Simulation summary

Compound & Space group & System & Functional & Remark & Result & expt. \\
\hline
Pt2SSe3 & P3m1 & neutral Se vacancy (site 1 of 3), 24-atom cell, from the pure elements & TPSS & doubtful: it includes the strain energy of another functional's geometry & defect formation energy 1.73 eV & - \\
tetragonal Zr$_3$N$_4$ & I4$_1$/amd & - & AM05 & - & calculated widest gap near the Fermi level 0.489 eV; calculated gap between filled and empty levels 0.489 eV & Zr3N4 (phase not stated): band gap = 2.2 eV (approximate value) \\
HfSnS4 & Imma & Sb substituting for S (next to 1 Hf and 2 Sn), 1 in 16 & PW91 & doubtful: it includes the strain energy of another functional's geometry & substitution energy 0.99 eV & - \\
MgSnSb2 & R3m & - & AM05 & - & density of states within about 0.4 eV of the Fermi level 0.211 states/eV per atom & - \\
tetragonal ZrCuSiAs & P4/nmm & P dopant on an As site, 1 in 8 & r2SCAN & - & density of states within about 0.4 eV of the Fermi level 0.166 states/eV per atom & - \\
anti-CdI2-type Ti$_2$O & P-3m1 & - & PBEsol & - & lattice constant a 2.953 Å; lattice constant c 4.729 Å; density 5.194 g/cm³; mean distance to the nearest neighbour 2.112 Å; shortest distance between two atoms 2.112 Å & a = 2.96 Å (anti-CdI2 type, 298 K), density = 5 g/cm³ (hexagonal, X-ray density) \\
BiSbSeTe$_2$ & - & P dopant on a Te site (site 2 of 4) in a sheet, 1 in 8 & PBE & - & lattice constant a 4.224 Å; lattice constant b 7.404 Å; height between the outermost atoms 7.434 Å; mean distance from the doped site to its 6 nearest neighbours 3.016 Å; change in area per atom -1.334 % & - \\
1T-HfS$_2$ & P-3m1 & neutral interstitial S, 27-atom cell, S-rich & MACE-MPA-0+D3(BJ) (machine-learned potential) & - & defect formation energy 1.29 eV & - \\